Simulation summary

When CoNi3Sn2 (P-3m1) (-2.4% biaxial strain in the (0001) plane) is calculated with r²SCAN, the calculated band gap is 0.00 eV. We ran r²SCAN+D3(BJ) on Ba2SOCl2 (C2, #5) (on the lattice of Ca2SOCl2) (remark: doubtful) and found that its hole mass (harmonic mean over directions) is 1.674 m_e. We ran r²SCAN+D3(BJ) on C2N2O6S2 (C2/c, #15) (at 4.5 GPa) and found that its lowest optical phonon at the zone centre (negative if imaginary) is 77.28 cm⁻¹. Experimentally, SrO (Fm-3m) has a formation enthalpy of -592 kJ/mol, or -3.068 eV/atom (NaCl type, 298 K). When rock-salt SrO (Fm-3m) is calculated with GGA-PBEsol, the energy of formation is -2.83 eV/atom. We ran r²SCAN+SOC on Bi2Ag3Ce (P-3m1, #164) and found that its net moment is 0.17 μB/atom. Measurements on unstrained GeSe2 (amorphous) find an optical gap of 2.18 eV (298 K, Tauc gap). When GeSe2 (I-42d) (+1.6% biaxial strain in the (001) plane) is calculated with GW (G0W0@HSE06), the calculated band gap is 3.35 eV. We ran r²SCAN on U3O8 (P-31m, #162) (+5.4% shear strain between [1-100] and [11-20]) and found that its largest spin moment on one atom is 0.898 μB, its energy relative to the unstrained cell is -6.498 meV/atom and its shear stress is 2.888 GPa. When AlCo3WZr2Ge2 (Pm, #6) is calculated with PET-OMat-S (machine-learned potential), the shear modulus (Hill average) is 74.33 GPa, the Young's modulus (Hill average) is 193.5 GPa, the Poisson's ratio (Hill average) is 0.302, the longitudinal speed of sound in a polycrystal is 5.441 km/s, the transverse speed of sound in a polycrystal is 2.899 km/s and the elastic Debye temperature is 391.7 K.